| Compound | System | Method | Remark | Mean O 1s ΔBE (initial state, same atoms, defective minus defect-free) [eV] |
|---|---|---|---|---|
| amorphous InGaZnO4 of low density (5.53 g/cm³) | 11 non-hydroxyl O atoms (those within 4 Å of the defect) at interstitial H (charge -1; as a hydroxyl; nearest metals Zn at 2.4 Å, Zn at 2.6 Å, In at 2.8 Å, Zn at 3.2 Å and In at 3.3 Å) | r2SCAN | not checked against measurements; a learned potential made the glass; metals trap two of the electrons, and in HSE06 such forms are almost never as stable as charge +1; without the cell's charged background, about 0.2 eV higher per unit of positive charge | -0.01 |